{"formula": "VCoPtPd", "sg": "I-4m2", "xc": "BEEF-vdW", "remark": "doubtful", "density of states within about 0.4 eV of the Fermi level [states/eV per atom]": 1.035, "spin polarisation near the Fermi level [%]": -49.06, "largest spin moment on one atom [μB]": 1.342}
{"formula": "HfWSi", "sg": "Pnma", "case": "rhenium atom occupying a tungsten lattice site, substitution level 1/8", "xc": "PBEsol", "density of states within about 0.4 eV of the Fermi level [states/eV per atom]": 0.449}
{"formula": "D022 NbAl3", "sg": "I4/mmm", "case": "Cd substituting for Al (site 2 of 2), 1 in 27", "xc": "HSE06", "density of states within about 0.4 eV of the Fermi level [states/eV per atom]": 0.178}
{"formula": "Cs4CaF5", "sg": "I4/m", "case": "neutral cesium-site vacancy, simulation box of 30 atoms", "xc": "r2SCAN+SOC", "density of states within about 0.4 eV of the Fermi level [states/eV per atom]": 0.153}
{"formula": "Ca4Sn2N", "sg": "I41/amd", "case": "P substituting for N, 1 in 4", "xc": "r2SCAN", "density of states within about 0.4 eV of the Fermi level [states/eV per atom]": 0.460}
{"formula": "ScAgGa", "sg": "P-6m2", "case": "palladium atom occupying a silver lattice site, with 16.7% palladium", "xc": "r2SCAN", "density of states within about 0.4 eV of the Fermi level [states/eV per atom]": 0.565}
{"formula": "Hf6NiSe2", "sg": "P31m", "xc": "PBEsol", "density of states within about 0.4 eV of the Fermi level [states/eV per atom]": 0.605}
{"formula": "SrAg2Si2", "sg": "I4/mmm", "case": "copper atom occupying a silver lattice site, with 25% copper", "xc": "r2SCAN", "density of states within about 0.4 eV of the Fermi level [states/eV per atom]": 0.308}
{"formula": "LaYAuSi3", "sg": "Fmmm", "case": "Cd substituting for Au, 1 in 4", "xc": "rMS-RPBEl", "density of states within about 0.4 eV of the Fermi level [states/eV per atom]": 0.334}
{"formula": "Au4GeBi2", "sg": "P21/m", "case": "neutral bismuth-site vacancy (next to 6 Au and 1 Ge), simulation box of 28 atoms", "xc": "PBEsol", "density of states within about 0.4 eV of the Fermi level [states/eV per atom]": 0.406}
{"formula": "zeta phase FeZn13", "case": "gallium atom occupying a zinc lattice site (site 1 of 5), with 3.85% gallium", "xc": "r2SCAN", "density of states within about 0.4 eV of the Fermi level [states/eV per atom]": 0.275}
{"formula": "ScHfPt4In2", "sg": "P-6m2", "case": "neutral In-on-Pt antisite (next to 1 Hf, 3 In, 4 Pt and 3 Sc), 32-atom cell", "xc": "HSE06", "density of states within about 0.4 eV of the Fermi level [states/eV per atom]": 0.360}